At the PBEsol on HSE06 geometries level, Si$_\text{Zr}$-La$_\text{Zr}$ in baddeleyite (zirconium dioxide) (charge 0, spin 1/2, about C1 symmetry, nucleus: Zr with 7 O at 2.06 to 2.28 Å, 2.19 Å from the atom with the most spin) (remark: a lower, rearranged state exists; the isotropic part is numerically unsure by about 3 MHz; the isotropic part lacks core polarization) shows a ⁹¹Zr Fermi contact term A$_{iso}$ of 6.56 MHz.
At the r2SCAN on HSE06 geometries level, W$_\text{Hf}$-F$_\text{O}$ in HZO (HfZrO$_{4}$) [Pc, monoclinic] (polar orthorhombic phase, Hf and Zr in alternate (001) planes, charge +1, spin 1, on the O site with 2 Hf and 1 Zr at a mean 2.11 Å, about C1 symmetry, nucleus: Zr with 7 O at 2.03 to 2.29 Å, 3.38 Å from the atom with the most spin) (remark: hardly checked against measurements for such a metal; the isotropic part is numerically unsure by about 3 MHz; the isotropic part lacks core polarization; in a test radical the isotropic part was over 25% off the all-electron value) shows a ⁹¹Zr Fermi contact term A$_{iso}$ of -7.03 MHz.